Simulation summary

## amorphous SiO2 with 4.1 OH per nm², reaction O-H* + SiHCl3 → O-SiHCl2* + HCl, 1.45 nm² cell
ωB97M-V//r2SCAN+rVV10 results
remark: r2SCAN+rVV10 missed its lab check on barriers; one patch of a glass that a learned potential made; the adsorbed and transition states count from slightly different forms of the surface; the reference surface relaxed to a lower form; the slab has a lower form
activation barrier (from the adsorbed state): 0.86 eV

## β-phase Si$_3$N$_4$ (0001) surface functionalized with fluorine at 6.0 atoms/nm² and NH at 6.0 groups/nm², etch step (*N)2(*NH)SiF + H2O(g) → (*N)2SiF(OH)···*NH2 (H2O adding across the Si-N back bond (to *NH)), cell area 1.50 nm²
HSE06-D3(BJ)//r2SCAN+rVV10 with a ωB97M-V cluster correction results
remark: r2SCAN+rVV10 missed its lab check on barriers
activation barrier (from the adsorbed state): 1.77 eV
transition-state energy (relative to the separated reactants): 1.40 eV
reverse barrier: 0.74 eV

## amorphous Al$_2$O$_3$ film surface with an areal OH density of 7.2/nm², reaction C3H7Cl2Si* + H2 → C3H8Cl2Si + H* at a full inhibitor layer of trichloro(propyl)silane (bound by Si(nPr)Cl3 + H* → SiC3H7Cl2* + HCl; 2.7 per nm²), surface cell area 1.11 nm²
HSE06-D3(BJ)//r2SCAN+rVV10 results
remark: r2SCAN+rVV10 missed its lab check on layers' densities and losses; a higher saddle may lie on the way; one patch of a glass that a learned potential made; other bonds change too; the slab has a lower form
activation barrier (from the adsorbed state): 2.07 eV
transition-state energy (relative to the separated reactants): 1.94 eV

## amorphous HfO2 with 6.7 OH per nm², reaction O-H* + HfCpCl3 → O-Hf(C5H5)Cl2* + HCl (HfCpCl3 = trichloro(cyclopentadienyl)hafnium), 1.19 nm² cell
r2SCAN+rVV10 results
remark: this method missed its lab check on barriers; from a constrained structure, not a true saddle; one patch of a glass that a learned potential made
activation barrier (from the adsorbed state): 1.20 eV
transition-state energy (relative to the separated reactants): -1.21 eV

## bare Mo(110), reaction SiH2* → SiH* + H* (further dissociation; following SiH4 → SiH3* + H* and then SiH3* → SiH2* + H*; the grafted Si is bonded to four Mo of the surface), 1.12 nm² cell
rev-vdW-DF2//r2SCAN+rVV10 results
remark: not checked against measurements
activation barrier: 0.02 eV
reverse barrier: 0.19 eV

## hydrogen-passivated germanium (111) surface, reaction Si2H6(g) + H* → SiH3* + SiH4(g) (exchange with a surface group; the molecule's Si atom gives one of its own H atoms to the leaving group, and takes the surface's) at a surface Ge atom, 1.25 nm² supercell
RPBE//r2SCAN+rVV10 results
remark: not checked against measurements; a higher saddle may lie on the way
activation barrier (from the adsorbed state): 1.78 eV
transition-state energy (relative to the separated reactants): 1.98 eV
reverse barrier (from the adsorbed products): 2.07 eV
overall barrier (largest rise from any state to a later one, desorption included): 1.98 eV

## bare (111) face of copper, reaction RuO4 → RuO3* + O* at a full inhibitor layer of butylphosphonic acid (bound by BuPO3H2 → PC4H10O3* + ½ H2; 5.4 per nm²), surface cell area 1.48 nm²
optB88-vdW//r2SCAN+rVV10 results
remark: not checked against measurements; a higher saddle may lie on the way; from a constrained structure, not a true saddle; the adsorbed precursor is ionized, so this holds only at about one per cell; the inhibitors move aside, over an unknown barrier
activation barrier (from the adsorbed state): 2.52 eV

## otherwise H-terminated Si(001)-(2×1), reaction Si2H6(g) → SiH3* + SiH3* (dissociative adsorption; SiH3 goes to the Ge atom and SiH3 to the Si atom) at neighbouring atoms of two dimers in one row (bare Si and bare Ge), 2.36 nm² supercell
rev-vdW-DF2//r2SCAN+rVV10 results
remark: r2SCAN+rVV10 missed its lab check on barriers
activation barrier (from the adsorbed state): 0.38 eV
transition-state energy (relative to the separated reactants): -0.29 eV
reverse barrier: 2.22 eV
overall barrier (largest rise from any state to a later one): 0.38 eV

## bixbyite Y$_2$O$_3$(111) ALD starting surface with 3.1 bridging hydroxyls (OH) per nm², reaction OH* + EtSH → SEt* + H2O (surface group's replacement), 1.94 nm² supercell
HSE06-D3(BJ)//r2SCAN+rVV10 results
remark: not checked against measurements; the product isn't quite the equation's; the saddle may be that of another motion
activation barrier (from the adsorbed state): 0.12 eV
transition-state energy (relative to the separated reactants): -0.86 eV
reverse barrier (from the adsorbed products): 0.22 eV
overall barrier (largest rise from any state to a later one, desorption included): 0.55 eV

## TiN(111) covered by a complete O layer continuing the N sublattice, with H on one third of the O atoms, reaction O-H* + TiCl4 → O-TiCl3* + HCl, surface cell area 0.93 nm²
rev-vdW-DF2//r2SCAN+rVV10 results
remark: r2SCAN+rVV10 missed its lab check on barriers; a structure isn't fully relaxed
activation barrier (from the adsorbed state): 0.49 eV
transition-state energy (relative to the separated reactants): -0.23 eV

## Si(100)-(2×1), with one H on each dimer atom, etch step (*Si)SiBr3 + HBr(g) → *SiH + SiBr4(g) (HBr breaking the last Si-Si back bond; once the site has reacted with 2 HBr), 1.18 nm² cell
r2SCAN+rVV10 results
remark: this method missed its lab check on barriers; a lower path may exist
activation barrier (from the adsorbed state): 1.87 eV
transition-state energy (relative to the separated reactants): 1.66 eV
overall barrier (largest rise from any state to a later one, desorption included): 1.87 eV

## bare TiSi$_2$ (C54) (001), reaction Ru(dmpd)2 → Ru(dmpd)* + dmpd* (with further changes of bonds; Ru(dmpd)2 = bis(2,4-dimethylpentadienyl)ruthenium), surface cell area 1.57 nm²
optB88-vdW//r2SCAN+rVV10 results
remark: r2SCAN+rVV10 missed its lab check on barriers; a higher saddle may lie on the way; crowded by its periodic images; includes a rearrangement of the surface; other bonds change too; the adsorbed molecule has a nearly broken bond; the saddle may be that of another motion; the slab has a lower form
activation barrier (from the adsorbed state): 1.65 eV

## β-ZrF$_4$(100) bearing one additional ZrF$_4$ unit, ligand transfer F* + SiHCl(CH3)2 → Cl* + SiHF(CH3)2, which hands Cl to the added Zr atom (originally bonded to 6 F), 1.54 nm² supercell
rev-vdW-DF2//r2SCAN+rVV10 results
remark: r2SCAN+rVV10 missed its lab check on barriers; a lower path may exist
activation barrier (from the adsorbed state): 0.65 eV
transition-state energy (relative to the separated reactants): 0.10 eV
reverse barrier (from the adsorbed products): 0.84 eV
overall barrier (largest rise from any state to a later one, desorption included): 0.68 eV

## bare (0001) face of ruthenium, reaction SiMe2(nOct)(NMe2) → C12H28NSi* + H* (by C-H scission; SiMe2(nOct)(NMe2) = (dimethylamino)dimethyl(octyl)silane), surface cell area 1.57 nm²
rev-vdW-DF2//r2SCAN+rVV10 results
remark: r2SCAN+rVV10 missed its lab check on barriers; crowded by its periodic images
activation barrier (from the adsorbed state): 0.32 eV
transition-state energy (relative to the separated reactants): -1.55 eV

## clean amorphous InGaZnO$_4$ surface, reaction H2 → H* + H* (dissociative adsorption), cell area 1.16 nm²
r2SCAN+rVV10 results
remark: this method missed its lab check on barriers; one patch of a glass that a learned potential made
activation barrier (from the adsorbed state): 0.18 eV
transition-state energy (relative to the separated reactants): -0.06 eV

## stepped H-terminated 4H-SiC(000-1) surface with bilayer-high steps, reaction SiH4(g) + H* → SiH3* + H2(g) (exchange with a surface group; the molecule's Si atom gives one of its own H atoms to the leaving group, and takes the surface's) at a surface Si atom at a step's edge, 2.62 nm² supercell
rev-vdW-DF2//r2SCAN+rVV10 results
remark: not checked against measurements
activation barrier (from the adsorbed state): 2.20 eV
transition-state energy (relative to the separated reactants): 1.99 eV
reverse barrier (from the adsorbed products): 1.86 eV
overall barrier (largest rise from any state to a later one, desorption included): 2.20 eV

## amorphous WO3 with 4.1 OH per nm² (a model of tungsten's native oxide), reaction Mo(NtBu)2(NMe2)2 → Mo(NtBu)2(NMe2)* + NMe2* (Mo(NtBu)2(NMe2)2 = bis(tert-butylimido)bis(dimethylamido)molybdenum), 1.46 nm² cell
rev-vdW-DF2//r2SCAN+rVV10 results
remark: r2SCAN+rVV10 missed its lab check on barriers; a lower path may exist; one patch of a glass that a learned potential made
activation barrier (from the adsorbed state): 0.31 eV
transition-state energy (relative to the separated reactants): -0.87 eV

## amorphous Ta$_2$O$_5$ film surface with an areal OH density of 4.7/nm², reaction Ru(acac)3 → Ru(acac)2* + acac* (Ru(acac)3 = tris(acetylacetonato)ruthenium), surface cell area 1.27 nm²
optB88-vdW//r2SCAN+rVV10 results
remark: r2SCAN+rVV10 missed its lab check on barriers; a lower path may exist; crowded by its periodic images; one patch of a glass that a learned potential made; other bonds change too; the saddle may be that of another motion; the slab has a lower form
activation barrier (from the adsorbed state): 2.36 eV
transition-state energy (relative to the separated reactants): 0.23 eV